Calculated properties

formula & case & theory & result \\
\hline
the transition state of the gas-phase protolysis Cu(dmap)2 + HN(CH3)2 → Cu(N(CH3)2)(dmap) + Hdmap & doublet path; Hdmap: 1-dimethylamino-2-propanol, dmap: 1-dimethylamino-2-propoxide & ωB97X-D3(BJ) & breaking Cu–O bond length 2.11 Å; Mayer bond order of the breaking Cu–O bond 0.50; breaking H–N bond length 1.34 Å; Mayer bond order of the breaking H–N bond 0.36; Cu···N separation in the nascent bond 2.00 Å; BO_Mayer(Cu–N) of the forming bond 0.63 \\
gaseous Cu(thd)2 & name: bis(2,2,6,6-tetramethyl-3,5-heptanedionato)copper & ωB97X-D3(BJ) & distance from central Cu to ligand O 1.916 Å; smallest oxygen–copper–oxygen angle 88 °; largest angle subtended at Cu by two O atoms 180 ° \\
gas-phase protolysis Cu(hfac)(vtms) + CH3OH → Cu(CH3O)(vtms) + Hhfac & Hhfac: hexafluoroacetylacetone (enol), hfac: hexafluoroacetylacetonate, vtms: vinyltrimethylsilane, SiC5H12 & ωB97X-D3(BJ) & d(Cu–O) of the new bond in the first product 1.79 Å; Mayer bond order of the new Cu-O bond in the first product 0.87; q$_{Hirshfeld}$(Cu) in product 1 0.42 e; length of the new hydrogen–oxygen bond in the second reaction product 0.99 Å; Mayer bond order of the new H-O bond in the second product 0.88 \\